Simulation summary

Crystal	Symmetry	System	Theory	Remark	Result
Ca2Au2PSb	P3m1	at 1 GPa	SevenNet-l3i5 (machine-learned potential)	-	volume 23.2 Å³/atom
Na₆OS₂	P-3m1, no. 164	-	SevenNet-l3i5+D3(BJ) (machine-learned potential)	-	volume 17.9 Å³/atom
Mg₂CaBN₃	P6₃/mmc, no. 194	-0.5% biaxial strain in the (0001) plane	vdW-DF-cx	-	calculated band gap 0.00 eV
AgCuIn₂S₄	I-4, no. 82	-	r2SCAN meta-GGA	-	volume 22.8 Å³/atom
ZrHf₂C₂	Immm, no. 71	-	DFT (PBEsol)	-	calculated band gap 0.00 eV
Rb2TiCl2I4	C2/m	-	HSE06 hybrid DFT	-	volume 38.8 Å³/atom
FeIn₂	Fmmm, no. 69	-	PBEsol+DMFT	not the ground state	largest lasting moment of a d shell in the paramagnet 1.565 μB; largest instantaneous moment of a d shell 2.193 μB; mass enhancement of the quasiparticles 3.848
BaPtSi₃	I4mm, no. 107	-	MACE-MPA-0 (machine-learned potential)	-	volume 20.0 Å³/atom
Pd₄CuAuSn₄	C2/m, no. 12	-	DFT (PBEsol)	-	density of states within about 0.4 eV of the Fermi level 0.299 states/eV per atom; shear modulus (Hill average) 30.15 GPa; Young's modulus (Hill average) 83.37 GPa; highest zone-centre vibration of the computed cell 186.9 cm⁻¹; energy of mixing from Pd2AuSn2 and Pd2CuSn2 in the P-3m1 structure 3.310 meV/atom; Poisson's ratio (Hill average) 0.383
CaPd₂PSb	I4mm, no. 107	-	r2SCAN meta-GGA	-	calculated band gap 0.00 eV
CaThIBr₅	P1, no. 1	-	rev-vdW-DF2	-	calculated band gap 3.28 eV
AgCu₂Ga	P4/mmm, no. 123	-	DFT (PBEsol)	-	elastic Debye temperature 276.7 K